Computed values

formula & symmetry & functional & ε∞ \\
\hline
GaNaBr4 & I41/a & r²SCAN & 3.23 \\